First-principles data

1. LiSrScF6 (P312): r2SCAN meta-GGA density 3.32 g/cm³, energy above competing phases 29 meV/atom, cohesive energy 5.41 eV/atom
2. BaCd2P2 (Pnma): r2SCAN meta-GGA formation energy -0.7 eV per atom
3. Li2VO2F (C2/m), transition: Néel: r2SCAN+U fit to orders Curie-Weiss temperature by the fit to orders -205 K, magnon bandwidth by the fit to orders 135 meV, magnon speed by the fit to orders 27.1 km/s
4. La5Au6In7 (Amm2): r2SCAN meta-GGA formation energy -0.8 eV per atom
5. RbLuHfO4 (Pmc21): DD-r2SCANH with spin-orbit coupling excess of the least direct gap over the band gap by DD-r2SCANH 0.00 eV
6. LiZnBO3 (P1): HSE06 hybrid DFT computed band gap 5.4 eV
7. Ba2Mn2CuAlP4 (P-4m2), transition: Curie: r2SCAN disordered spins, mean field mean-field Curie temperature from disordered spins 1654 K
8. Ra2TiTaO6 (Fm-3m): HSE06 hybrid DFT formation energy -3.0 eV per atom